Calculated properties

formula, symmetry, case, method, remark, result
HfZrO4, No. 7, "(Y(Zr)–V(O)) defect complex, polar orthorhombic phase, Hf and Zr in alternate (001) planes, charge +2, spin 1/2, on the O site with 1 Hf and 2 Zr at a mean 2.11 Å, about C1 symmetry, nucleus: Zr with 7 O at 2.02 to 2.27 Å, 3.07 Å from the atom with the most spin", HSE06, -, quadrupolar coupling constant of ⁹¹Zr -21.7 MHz; asymmetry parameter η 0.64; spin-up minus spin-down electron count in the atom's Voronoi cell -0.007 electrons; s contribution to the site's PAW-sphere spin magnetisation -0.001 electrons; Nd↑ − Nd↓ in the atom's PAW sphere -0.005 electrons
RuCl2(CO)3···SiF2 reactant complex on the gas-phase insertion pathway to Ru(SiClF2)Cl(CO)3, -, spin singlet, ωB97X-D3(BJ), -, scissile Ru–Cl bond distance 2.41 Å; Mayer bond order of the Ru–Cl bond broken in the reaction 0.62; distance between the Ru and Si atoms that become bonded in the reaction 3.22 Å; Mayer bond order of the new Ru–Si bond made by the reaction 0.06; distance between the Si and Cl atoms that become bonded in the reaction 2.42 Å; Mayer bond order of the new Si–Cl bond made by the reaction 0.57
breaking of the Si-N bond by H2F3⁻(aq) in SiN_x modeled as the cluster Si(OH)3-NHSi(OH)3, -, "3 extra explicit H2O, [etchant] = 1 M, associative pathway", PBE0-D3(BJ)/SMD//B3LYP-D4, this method missed its lab check; the change with temperature is unreliable; ωB97M-V's Si-N barriers are far below those from measured etch rates, base-10 logarithm of the per-bond Eyring rate in s⁻¹ at 80 °C and an etchant concentration of 1 mol L⁻¹ 5.1
Al2=O• dangling bond near the a-Al2O3/1L MoS2 interface, -, "1.7 Å into the amorphous Al2O3 from interface 1, total charge 0, reaction: O-H + H′2 → O-H′ + HH′", RPBE, "one path at one site in one model; an end point may not be fully relaxed; more than one step, with one saddle converged; the path dips below its start; not checked against measurements", forward activation energy 0.98 eV
clean copper (100) surface, -, "ordered monolayer of the carboxylic acid C8H8O2 (R-COOH → RCOO* + ½ H2, R = benzyl)", optB88-vdW on rev-vdW-DF2 geometries, this kind of calculation missed its lab check, SAM packing density with the lowest energy per adsorbate (3.94 vs 4.51 vs 5.26) 3.94 molecules/nm²
hydroxylated (0001) surface of hexagonal La2O3 with 10.0 OH groups per nm², -, "N atom (in C4H13N2OTi; bonded to 2 C and Ti; one of 2 alike) of the adsorbed product of the step O-Ti(NMe2)3* + H2O → O-Ti(NMe2)2(OH)* + HNMe2 (earlier: Ti(NMe2)4 binds at O-H and loses NMe2 as HNMe2), adsorbed at an areal density of 0.83/nm²", r2SCAN ΔSCF on r2SCAN+rVV10 geometries, "not checked against measurements; one of several forms of this termination; the surface is metastable, as it has a lower form; the product may have lower forms; a little less sure, as it converged slowly", N 1s core-level shift with respect to N bound to 2 C and Ti in gaseous Ti(NMe2)4 -1.56 eV; final-state (screening) part of the N 1s shift (relative to N bonded to 2 C and Ti in gaseous Ti(NMe2)4) -0.76 eV
"PtSSe/ZrS2 heterobilayer (top/bottom) in AbC/BaC stacking, upper layer S-Pt-Se bottom to top", -, "stacking notation starts at the bottom, capitals mark anions, common in-plane lattice imposed on the layers", r2SCAN+rVV10, not checked against measurements, VB maximum position w.r.t. the vacuum above the slab (at 0.25 of the Γ→K segment) -5.719 eV; proportion of the valence-band-edge state localised in layer 1 from the bottom 17 %; proportion of the valence-band-edge state localised in layer 2 from the bottom 83 %; CBM at M vs. vacuum (top surface) -4.781 eV; layer 1 character of the conduction-band minimum (bottom layer = 1) 99 %; layer 2 character of the conduction-band minimum (bottom layer = 1) 1 %
a-In-Ga-O (cation ratio In:Ga = 1:5), -, "O atom (bonded to 1 In and 2 Ga at 1.82 to 2.13 Å), non-defective cell, melt-quench realization 5", HSE06 on r2SCAN geometries, such values missed their lab check; a learned potential made the glass, nuclear quadrupole coupling constant C_Q of ¹⁷O 6.66 MHz
MgAl2O4 (amorphous), -, "one triplet O2 molecule, at one cell's bottleneck, in a ring of 5 Al and 5 O atoms, centred 1.21 Å from the nearest atom of the undisturbed glass, closest contact O to Al 2.15 Å", r2SCAN+rVV10, "not checked against measurements; a learned potential made the glass; bonds of the glass change; the search can miss sites where the gas takes an electron or reacts; for the intact gas, which may also react with the glass; the gas is partly an ion, which semilocal DFT favours; a lower path may be missing", "activation energy of permeability (peak of the lowest-barrier path across the glass, gas-phase reference) 3.05 eV; ETS − E_min for diffusion (TS: highest point of the easiest path through the glass, min: lowest-energy site) 2.78 eV; zero-point energy correction to the permeation barrier 0.05 eV"
the reaction Al(CH3)2Cl* → Al(CH3)Cl* + CH3* on Al/Sc-terminated Al3Sc(111) precovered with 3.0 (Cp) per nm², -, 2.03 nm² cell, r2SCAN+rVV10//rev-vdW-DF2, the same calculation in rev-vdW-DF2 missed its lab check on clean surfaces' barriers; the surface itself rearranges; may include a further rebuilding of the surface; the clean surface's cell may differ in width, "transition-state energy relative to that on the clean surface, both referenced to the gas phase 1.01 eV"
the gas-phase protolysis SnH3(CH3) + H2 → SnH4 + CH4, -, -, ωB97X-D3(BJ), -, ΔS_rxn at 298 K and 1 bar 0.9 J/(mol K); vibrational zero-point term in ΔrH 12.3 kJ/mol
H interstitial near the Si(111) interface with Si3N4, -, "0.6 Å inside a-Si3N4 from interface 1, coordinated by 1 N (q = +1) or 1 Si (q = -1)", r2SCAN, one site in one model; its rebonding leaves an atom further out short of a bond; the same calculation in HSE06 missed its lab check, effective correlation energy U_eff at charge state 0 -0.74 eV
"dissociation of adsorbed WOF4 into adsorbed WOF3 and F on Cl-covered, Si-terminated tetragonal WSi2(112) (6.4 Cl nm⁻²)", -, periodic surface cell of 1.24 square nanometres, harmonic transition-state theory on RPBE//rev-vdW-DF2, "the surface itself rearranges; the layer has a lower arrangement that the search missed; may include a further rebuilding of the surface; may be too fast, as any rise to the separated fragments isn't counted; the reactant is unbound in this method, so this means little", base-10 logarithm of the forward reaction rate constant in s⁻¹ at 200 °C 1.8; base-10 logarithm of the forward reaction rate constant in s⁻¹ at 300 °C 3.6; base-10 logarithm of the forward reaction rate constant in s⁻¹ at 400 °C 4.9
solid Cr(C6H6FN)(CO)3 (C6H6FN has SMILES Nc1ccc(F)cc1), -, "molecular crystal, space group Pnma, 4 formula units per primitive cell", r2SCAN-D4//rev-vdW-DF2, "the same calculation in rev-vdW-DF2 missed its lab check on differences between like compounds; melting and decomposition are ignored; this method overstates metal-organics' vapor pressures, on average over tenfold; a very soft mode may overstate the entropy and pressure", "log10 VP (Pa, 25 °C) -4.3; log10 VP (Pa, 100 °C) -0.1; log10 VP (Pa, 150 °C) 1.9; log10 VP (Pa, 200 °C) 3.4; temperature giving 1 Torr saturation vapor pressure over the solid 430 K"
amorphous Ta60Si15C25 (a-Ta60Si15C25), -, melt-quench model, PBEsol, some light atoms bonded to each other; a learned potential made the glass, shortest Si–Si distance 2.28 Å; separation of the closest Si–C pair 1.89 Å; separation of the closest Si–Ta pair 2.39 Å; shortest C–C distance 1.44 Å; separation of the closest C–Ta pair 2.03 Å; shortest Ta–Ta distance 2.55 Å
"H transfer from adsorbed N2H4 to adsorbed acac, giving Hacac* + NH2NH*, on Rh(100)", -, "Hacac: acetylacetone (enol), acac: acetylacetonate", harmonic transition-state theory on optB88-vdW//rev-vdW-DF2, the same calculation in rev-vdW-DF2 missed its lab check on barriers; a lower minimum lies just before the saddle, "log₁₀(k1/s⁻¹), forward step, per site with θ = 1 for each adsorbed reactant, T = 200 °C 8.9; log₁₀(k1/s⁻¹), forward step, per site with θ = 1 for each adsorbed reactant, T = 300 °C 9.5; log₁₀(k1/s⁻¹), forward step, per site with θ = 1 for each adsorbed reactant, T = 400 °C 9.8"
rock salt AlN with Mg on 12.5% of the cation sites and Zr on 12.5% of the cation sites, -, "stress-free, one quasi-random Al36Mg6Zr6N48 cell", HSE06 on r2SCAN+rVV10 geometries, not checked against measurements, "E_VBM − E_VBM(wurtzite), aligned at the anions 0.14 eV; lowest unoccupied level relative to that of the wurtzite phase, aligned at the anions -0.27 eV"
unmodified ZrN (100) surface, -, "ordered monolayer of the amine C6H7N (R-NH2 → RNH2*, R = phenyl)", r2SCAN+rVV10 on rev-vdW-DF2 geometries, this kind of calculation missed its lab check, SAM packing density with the lowest energy per adsorbate (3.18 vs 3.82 vs 4.77) 3.18 molecules/nm²
outward diffusion of P at the Nb(110) surface, -, "1.6 P atoms/nm², from its most stable site 2.15 to 4.3 Å deep to that on the surface", BEEF-vdW + harmonic transition-state theory on rescaled rev-vdW-DF2 geometries and vibrations, not checked against measurements, log₁₀[k(200 °C)/s⁻¹] -2.2; log₁₀[k(300 °C)/s⁻¹] 0.4; log₁₀[k(400 °C)/s⁻¹] 2.3
AlN, -, "(C(N)–Hf(Al)) defect complex, charge -1, spin 1/2, about Cs symmetry, nucleus: Al with 4 N at 1.85 to 1.90 Å, 5.32 Å from the atom with the most spin, mean of 2 alike", r2SCAN on HSE06 geometries, "the sign means little, as η is near 1", ²⁷Al quadrupolar coupling constant 2.93 MHz
"germanium (100)-(2×1) surface whose dimers each carry one SH and one H, with SH always on the same side of the row", -, "etch step (*Ge)2(*GeH)Ge(SH) + HBr(g) → (*Ge)2(*GeH)GeBr + H2S(g) (HBr replacing SH), the Ge whose 2.27 Å bond is severed, initially bonded to S (2.27 Å) and Ge (2.45, 2.46, 2.51 Å), simulation cell of 1.28 nm²", HSE06-D3(BJ)//r2SCAN+rVV10 with a ωB97M-V cluster correction, not checked against measurements, E_ads = E(surface + reactant) − E(surface) − E(reactant) -0.31 eV; reaction energy ΔEr (free reactants → free products) -0.40 eV; ΔE (separated reactants → adsorbed products) -0.63 eV; energy required to desorb the volatile reaction product 0.23 eV
"oxalic-acid wet-etch step that breaks the Zn-O bond of Zn(OH)(H2O)2-OSn(OH)3 in water (cluster model of an IGZO- or ITO-type oxide of In, Ga, Zn or Sn)", -, "explicit solvation by 3 further H2O, 1 mol dm⁻³ etchant, mechanism in which the metal first coordinates the new ligand", ωB97M-V/SMD//B3LYP-D4, "this method missed its lab check; includes the metal's uptake of water; the metal may hold too few waters; forms with a further bridge, which can be much lower, were left out", Gibbs free energy change from the separated reactants to the product complex at 25 °C -155.3 kJ/mol
"MFM capacitor at 0 V (ferroelectric: tetragonal P4mm PbTiO3 (001), both electrodes: Au (001))", -, "16 cation planes thick, TiO2 bottom and PbO top terminations, fcc Au coherently strained to the film, atomically sharp monodomain model, upward polarization (toward the top interface)", LDA on r2SCAN+rVV10 geometries, not checked against measurements; the electrode is strained by up to 5.7%; a band edge may be pinned at the Fermi level, out-of-plane electric field in the film (negative when opposite to the polarization) -2.3 MV/cm
Al(CH3)2Cl adsorbed on Al-terminated RuAl(100) precovered with 1.9 chd per nm², -, "1.61 nm² cell, chd: 1,3-cyclohexadiene", r2SCAN+rVV10//rev-vdW-DF2, the same calculation in rev-vdW-DF2 missed its lab check on clean surfaces; the clean surface's cell may differ in width, ΔΔE_ads vs. clean surface (positive = weaker binding) -0.08 eV
hydrogen-terminated silicon (111) with one hydrogen atom on every surface atom, -, "those unreacted Si-H bonds that were held in place (8 per cell) around the step Si-H* + HfCl4 → Si-HfCl3* + HCl, slab model with a cell area of 1.2 nm²", finite-field PBEsol, not checked against measurements; the product may have lower forms; each bond is taken as a local mode, "total infrared stretching intensity after the reaction step, polarised perpendicular to the surface 46 km/mol"
zinc-blende AlAs, F-43m, "interstitial H, net spin 0 μB at charge +1 and 1 μB at charge 0", r2SCAN + one-dimensional multiphonon theory with HSE06 coupling, "a lower electronic state was found; one charge is never the lowest (negative U); one vibration describes it poorly; from an extrapolated curve; such values missed their lab check badly, and real capture can be far faster", electron capture cross section by direct multiphonon emission at 300 K for the defect in charge state +1 2.9e-14 cm²
gas-phase dissociative ionization e⁻ + Co(CO)(NO)(py) → Co(NO)(py) + CO⁺ + 2 e⁻, -, py: pyridine, ωB97M-V//ωB97X-D3(BJ), not checked against measurements; the double hybrid and the other functionals disagree; spin-contaminated, thermodynamic threshold energy at 0 K 15.44 eV
GaN(10-10) surface with each top-layer Ga capped by one OH and each top-layer N by one H, -, "band of the symmetric Ga-N stretch of NH bonded to three Ga (7 modes per cell), slab model with a cell area of 1.0 nm²", r2SCAN+rVV10, -, mean length of the bonds involved in the stretch 1.944 Å; bond-projected interatomic force constant in Cartesian coordinates 9.0 eV/Å²
fluorinated (111)-oriented slab of bixbyite Y2O3 with 3.1 × 10¹⁴ fluorine atoms per cm², -, "top Y atom (originally bonded to 3 O and 3 F) carrying 1 I (the surface has 1 F fewer), in-plane supercell area: 1.94 nm2", r2SCAN+rVV10, a state may be metastable, net Bader charge on the Y atom 2.19 e; Δz of the Y atom (positive outward) 0.00 Å; shortest Y–surface bond length 2.15 Å; number of unbroken bonds between the Y atom and the surface 5
MoCo2B4, No. 71, "single-crystalline, (111) top surface, I ∥ [1-10], specularity parameter p = 0 at all surfaces", r2SCAN + a Boltzmann size-effect model, not checked against measurements; its bulk resistivity comes from a calculation that missed its lab check, resistivity of a 5 nm wide square wire at 295 K 34.9 uOhm cm; resistivity of a 10 nm wide square wire at 295 K 22.2 uOhm cm; resistivity of a 20 nm wide square wire at 295 K 15.7 uOhm cm
lead-doped InSb (F-43m) with a dopant concentration of 4.5×10²⁰ atoms/cm³ (3.12% of the indium replaced), -, "ordered neutral dopants, undoped-host lattice (r2SCAN+rVV10), site sym. -43m", r2SCAN, not checked against measurements, average Pb nearest-neighbor distance 2.951 Å; Pb displacement from the substitutional site 0.00 Å; average nearest-neighbor distance of the replaced atom in the undoped crystal 2.824 Å
"initially bare α-quartz SiO2(0001), closed by siloxane bridges, after replacing 2.8 O per nm² by S", -, 1.44 nm² cell, r2SCAN+rVV10, -, broken backbonds per supercell 0